Compound, Symmetry, System, Functional, Remark, Result
amorphous In-Ga oxide (In:Ga = 1:5), -, "O atom (neighbours Ga at 1.88 Å (which has 5 O), Ga at 1.92 Å (5 O), Ga at 1.92 Å (5 O)), defect-free, quenched sample 7", LAK ΔSCF on r2SCAN geometries, not checked against measurements; a learned potential made the glass, core-level O 1s binding-energy shift (relative to its element's mean in the defect-free film) -0.36 eV
rutile SnO2, P42/mnm, "Al on Sn's site, with the pure elements as reservoirs", HSE06, not checked against measurements, formation energy with Fermi level at valence band top (charge -1) 0.14 eV
"Ge-substituted AlAs (F-43m, Al-site dopant fraction 6.25%, dopant concentration 1.4×10²¹ cm⁻³)", -, "neutral dopants arranged periodically, fixed undoped r2SCAN cell, without spin-orbit interaction", HSE06 on r2SCAN geometries, not checked against measurements, magnetic moment per dopant 0.96 μB; magnetic moment on Ge 0.15 μB; magnetic moment on Ge's neighbors 0.24 μB
single Ca interstitial in silicon-rich amorphous SiN:H with 13% H content, -, "in the 0 charge state, mean over the most stable site of each cell", r2SCAN, the glass is a bond-switching model, net spin moment 0.0 μB
zinc blende gallium phosphide, F-43m, "cadmium–hydrogen complex (Cd(Ga)–H(i)), charge -1, spin 1/2, about C3v symmetry, nucleus: Ga with 4 P at 2.36 to 2.37 Å, 2.97 Å from the atom with the most spin, mean of 3 alike", DD-PBE0 on HSE06 geometries, this charge is never the stable one; the isotropic part lacks core polarization, isotropic ⁶⁹Ga hyperfine coupling a 36.9 MHz; axial ⁶⁹Ga hyperfine coupling b (A∥ = a + 2b) 0.19 MHz
"hydroxylated α-cristobalite SiO2(101) (single silanols, 4.9 OH/nm²)", -, "band of the Si-O stretch of O bonded to In and Si (one mode per cell) at the reacting site before the step In-O-H* + HfCl4 → In-O-HfCl3* + HCl (earlier: InMe3 binds at O-H and loses Me as CH4, then H2O replaces the grafted group's Me with OH, releasing CH4 (twice)), in-plane cell area of 1.6 nm²", PBEsol, "not checked against measurements; rough, from few k-points", "infrared intensity (per cell, summed over both in-plane directions) 51 km/mol"
cubic tantalum carbide (TaC), Fm-3m, "iodine at an interstitial site (I(i)), kick-out configuration with I on the C site, in equilibrium with 1 bar HI and 1 bar H2, provided no compound precipitates", RPBE on rescaled r2SCAN geometries, "not checked against measurements; the small cell strains the interstitial, raising its energy", log10 of the solubility in I atoms per host atom (100 °C) -195.8; log10 of the solubility in I atoms per host atom (400 °C) -110.8; log10 of the solubility in I atoms per host atom (800 °C) -71.3
(001)-oriented polar orthorhombic Hf0.5Zr0.5O2 (space group Pca2_1) between short-circuited (110)-oriented tungsten electrodes, -, "8 cation planes thick, ordered alloy, bcc W strained to fit the film, abrupt single-domain model, polarization counted from cubic fluorite, with 1/2 O removed and 1/2 F added for each outermost cation at its top interface, at the top electrode", PBEsol on r2SCAN+rVV10 geometries, the same calculation in r2SCAN+rVV10 missed its lab check; includes any change in the interface's bonding, change in the electron barrier on polarization switching (pointing away from the electrode minus toward it) -0.54 eV